Compound	Space group	Case	Theory	Remark	Result
Hf2TiVO8	Cm	-	DFT (PBEsol)	doubtful	hole effective mass (harmonic mean over directions) 6.082 m_e
ordered Cd0.5Zn0.5Ga2O4	F-43m	-	DFT (PBE)	doubtful	hole effective mass (harmonic mean over directions) 1.937 m_e
C-type lutetium pyrosilicate	-	on the lattice of Sc2Si2O7	DFT (PBEsol)	-	hole effective mass (harmonic mean over directions) 3.106 m_e
KInS2	R-3m	-0.75% biaxial strain in the (0001) plane	DFT (PBEsol)	-	hole effective mass (harmonic mean over directions) 0.644 m_e; strain energy Es 0.940 meV per atom; mean in-plane normal stress in the tension-positive convention -0.817 GPa
CdPbO2	P4mm	-	revPBE	doubtful	hole effective mass (harmonic mean over directions) 0.704 m_e
Sc2Al3B3N8	Pm	at 4 GPa	DFT (PBEsol)	-	hole effective mass (harmonic mean over directions) 1.331 m_e
h-boron nitride	P63/mmc	+0.75% uniaxial strain along [1-100]	GFN1-xTB (tight binding)	doubtful	hole effective mass (harmonic mean over directions) 1.257 m_e
ordered Ge0.5Si0.5O2	I-4	-3% uniaxial strain along [100], other dimensions held	DFT (PBE)	doubtful	hole effective mass (harmonic mean over directions) 6.668 m_e
ZnTlGaO4	R3m	+2% uniaxial strain along [11-20], other dimensions held	vdW-DF-cx	doubtful: the gap is so narrow that the bands may be inverted	hole effective mass (harmonic mean over directions) 1.984 m_e
ordered Sn0.25Ge0.5Si0.25O2	Imm2	at 4 GPa	mBJ	-	hole effective mass (harmonic mean over directions) 1.633 m_e
In4BAl3N8	Cm	-	DFT-LDA	-	hole effective mass (harmonic mean over directions) 0.442 m_e
anatase-type SnO2	I41/amd	+2.4% biaxial strain in the (001) plane, other dimensions held	DFT (PBEsol)	doubtful	hole effective mass (harmonic mean over directions) 3.015 m_e
lithium tantalate (LiTaO3)	R-3c	+4.5% biaxial strain in the (0001) plane	DFT (PBEsol)	-	hole effective mass (harmonic mean over directions) 2.083 m_e; mean in-plane normal stress in the tension-positive convention 10.16 GPa
B5P2As2Sb	I-4m2	-	SCAN	-	hole effective mass (harmonic mean over directions) 0.260 m_e
YGa2N3	P-3m1	-	DFT (PBEsol)	doubtful	hole effective mass (harmonic mean over directions) 0.679 m_e
Pb3Zr2TiO9	Amm2	-	DFT (PBE)	-	hole effective mass (harmonic mean over directions) 0.599 m_e
ordered Ge0.5Sn0.5O2	P21	-	DFT (PBE)	doubtful	hole effective mass (harmonic mean over directions) 5.084 m_e
ordered Mg0.5Zn0.5S0.75Se0.25	P3m1	-	r2SCAN meta-GGA	-	hole effective mass (harmonic mean over directions) 0.466 m_e
GeSi2	C2/m	+3% uniaxial strain along [100], other dimensions held	r2SCAN meta-GGA	-	hole effective mass (harmonic mean over directions) 0.183 m_e
LaLuY2O6	P3m1	-	DFT (PBE)	-	hole effective mass (harmonic mean over directions) 1.216 m_e
SrCaTiSnO6	I-4	-	DFT (PBEsol)	doubtful	hole effective mass (harmonic mean over directions) 2.182 m_e
YScSi2O7	C2	+2.4% biaxial strain in the (001) plane	DFT (PBEsol)	doubtful: two programs disagree under PBEsol	hole effective mass (harmonic mean over directions) 2.195 m_e
K4AgAlSn2	C2/m	-	revPBE	-	hole effective mass (harmonic mean over directions) 0.804 m_e
rubidium cadmium chloride (RbCdCl3)	P63mc	on the lattice of RbCdBr3	r2SCAN meta-GGA	doubtful: the cells may differ in a second way, such as a distortion that only some of them made, so their differences needn't come from the stated change	hole effective mass (harmonic mean over directions) 1.793 m_e